rhombohedral In4Al3Sb7 [R3m, #160], ordered, space group R3m, 29% unlike pairs by PET-OMat-S (machine-learned potential) -> E_form -0.11 eV/atom
rhombohedral PdPt2Sb2 [R-3m, #166], uniaxial strain ∥ [11-20]: +2% by SevenNet-0 (machine-learned potential) -> E(ε) − E(0) 0.122 meV atom⁻¹, stress along the uniaxial loading direction (positive for tension) 0.084 GPa
tetragonal CuCo2Al3 [I4/mmm, #139] by PBEsol+DMFT -> calculated VBM–CBM gap 0.00 eV
Co2PtNi2Al5 [Amm2] by PET-OMat-S (machine-learned potential) -> compression modulus 165 GPa
tetragonal HfRhIn5 [P4/mmm, #123] by DFT (PBEsol) -> compression modulus 95 GPa
trigonal ordered In0.125Ga0.875Se0.875S0.125 [P3m1, #156], +1% (0001) biaxial strain by rev-vdW-DF2 -> electron effective mass m* 0.09 m₀
hexagonal NbIr2 [P6/mmm, #191] by hybrid DFT (HSE06) -> density of electronic states g(E) within roughly 0.2 eV on either side of the Fermi level 0.841 states/eV per atom, Fermi-surface average of vF 5.552 10⁵ m/s, modulus of rigidity (Hill average) 84.00 GPa, E_Hill 230.8 GPa, elastic stiffness coefficient c11 506.5 GPa, elastic stiffness coefficient c12 371.1 GPa
Cs4Ag2PAs [Amm2] by DFT (PBEsol) -> lowest optical phonon frequency at Γ (imaginary shown as negative) 38.72 cm⁻¹